DFT results

At the r²SCAN+rVV10 level, the reaction In(CH3)2* → InCH3* + CH3* (decomposition of an adsorbed fragment; the group's CH3 moves to a surface Ga atom that is three or more bonds from its site, and its In atom bonds to a surface N atom that is two bonds from its site) at two bonded surface atoms (Ga-H and N-In(CH3)2) on otherwise adsorbate-free GaN(10-10) surface (1.32 nm² cell) (remark: the surface rearranged as it relaxed) shows a C-Ga bond length of the newly formed bond in the product of 1.98 Å and an In-N bond length of the newly formed bond in the product of 2.18 Å.
At the r²SCAN+rVV10 level, the reaction Ga(CH3)2* → GaCH3* + CH3* (decomposition of an adsorbed fragment; the group's CH3 moves to a surface Ga atom that is bonded to its site, and its Ga atom bonds to a surface As atom that is two bonds from its site) at two bonded surface atoms (Ga-CH3 and As-Ga(CH3)2) on otherwise adsorbate-free GaAs(110) surface (1.35 nm² cell) shows a C-Ga bond length of the newly formed bond in the product of 1.97 Å and a Ga-As bond length of the newly formed bond in the product of 2.50 Å.